{"formula": "Ru at the Cu(111)/TiN(111) coincidence interface with N-terminated TiN", "case": "solute coverage 1 atom per 0.66 nm², 4:3 coincidence cell, 30° rotation, TiN strained -2.4% and -2.4%", "xc": "DFT-r2SCAN", "remark": "this method missed its lab check; an idealized interface, with no sites tried inside the TiN; the two sides sheared, so it depends on the coverage", "Rice-Wang change in the work of separation per solute atom (negative if embrittling) (solute on the TiN fracture surface) [eV]": -0.23, "change in the work of separation per area (solute on the TiN fracture surface) [J/m²]": -0.06}
{"formula": "unsupported 8-cation-layer (011) slab cleaved from ferroelectric o-Hf0.5Zr0.5O2 (Pca21)", "case": "polar axis along c, alternating Hf and Zr planes, 1 HCl adsorbed per 37 Å² surface cell on each side", "xc": "r2SCAN on r2SCAN+rVV10 geometries", "remark": "not checked against measurements; includes the effect of the field from its faces' net charge; it may have no barrier to the lower form; only metastable", "excess energy per surface area (mean of both faces, relative to the crystal and free HCl at 0 K) [J/m²]": 0.867, "energy relative to the bulk monoclinic (P21/c) phase and free HCl at 0 K [meV per cation]": 308.1}
{"formula": "freestanding MoS2 monolayer with adsorbed MoF6", "case": "adsorbed as the whole molecule, 0.72 per square nanometre", "xc": "RPBE-D3//r2SCAN+rVV10", "remark": "not checked against measurements; the gap nearly closes, so it's sensitive to the cell and method", "adsorption energy (negative if bound) [eV]": -0.35}
{"formula": "H interstitial in amorphous In-Ga-Zn-O (In:Ga:Zn = 3:1:2)", "case": "sample average, EF set to the CBM, μ = ½E(H2)", "xc": "DFT-r2SCAN", "remark": "a learned potential made the glass; not checked against measurements", "formation energy at the most stable site (charge +1) [eV]": -1.45, "formation energy at the most stable site (charge -1, counting only the hydride at -1) [eV]": 0.94}
{"formula": "SrPtSb", "sg": "P-6m2", "case": "r²SCAN geometry", "xc": "LAK + Boltzmann transport with a constant mean free path", "remark": "the same calculation in r2SCAN missed its lab check; without dispersion, so weakly bound layers or chains may lie too far apart; so anisotropic that a polycrystal's value can lie far from the mean", "apparent carrier density from the size of the mean Hall coefficient at 295 K [×10²² cm⁻³]": 1.66, "Hall mobility at 295 K per nm of mean free path [cm²/(V s)]": 2.29}
{"formula": "Mn_3 on clean monoclinic HfO2(-111)", "case": "lowest-energy structure lying parallel to the surface", "xc": "r2SCAN+rVV10", "shortest Mn-Mn distance within the cluster [Å]": 2.55, "shortest distance to a surface O atom [Å]": 1.96, "net Bader charge on the cluster [e]": 0.93, "net Hirshfeld spin moment on the cluster [μB]": 4.8, "adhesion energy against the free cluster frozen in this shape (positive if bound) [eV]": 4.49}
{"formula": "wurtzite GaN", "sg": "P63mc", "case": "Fe on Ga's site next to interstitial N, charge -1, Cs symmetry, local vibrational mode: the 2nd highest of 3", "xc": "PBEsol at r2SCAN's lattice", "remark": "may lie within the host's longitudinal optical band", "harmonic wavenumber [cm-1]": 745}
{"formula": "amorphous Al2O3 with 7.2 OH/nm²", "case": "MoCl5 adsorbed on a full inhibitor layer of butylphosphonic acid (bound by BuPO3H2 + OH* → PC4H10O3* + H2O; 5.4 per nm²), A = 1.11 nm² per cell", "xc": "transition-state theory on r2SCAN+rVV10", "remark": "not checked against measurements; one patch of a glass that a learned potential made; the reference layer relaxed to a lower form; the slab has a lower form; with estimated vibrations", "log10 of the rate constant of molecular desorption in s⁻¹ (250 °C)": 12.9}